single GeS sheet adopting the SnS crystal structure, at -2% strain along the zigzag axis with the other axis held, in a form with the polar displacement turned along the zigzag axis, on the polar form's lattice; PBEsol (remark: not checked against measurements); relative energy (polar phase set to zero): 100.94 meV per 4-atom cell
single-layer SnS with the SnS structure, at -1% biaxial strain, in a form with no polar shift, on the polar form's lattice; HSE06 on r2SCAN+rVV10 geometries (remark: not checked against measurements); relative energy (polar phase set to zero): 94.06 meV per 4-atom cell
an SnS-type monolayer of GeSe, at -4% biaxial strain, in a form with the cell's two metals shifted opposite ways, on the polar form's lattice; r2SCAN+rVV10 (remark: not checked against measurements; the gap closes away from the polar form, so it's sensitive to the k-mesh); relative energy (polar phase set to zero): 215.08 meV per 4-atom cell
an SnS-type monolayer of SnTe, at -4% biaxial strain, in a form with no polar shift, on the polar form's lattice; PBEsol (remark: not checked against measurements; it has no polar well); relative energy (polar phase set to zero): 0.00 meV per 4-atom cell